Simulation summary

Y4Ru2Ag (space group R-3m)
functional: r²SCAN
volume: 23.1 Å^3/atom

Y4CuTe3 (space group Cmmm)
functional: r²SCAN+rVV10
volume: 27.8 Å^3/atom